At the HSE06 with spin-orbit coupling level, Cd$_4$Hg$_4$PoTe$_7$ [No. 216] shows a reciprocal-space spacing of the Weyl points (WPs) closest to the Fermi level with the HSE06 hybrid functional of 0.00 Å⁻¹ and a log₁₀(n$_e$/cm⁻³) at 300 K from HSE06 of 17.2.